Calculated properties

[r²SCAN] disodium disulfate in P-1, No. 2, 300 K: four phonon percent of heat carrying phonons scattering = 24, tunnelling percent of conductivity = 36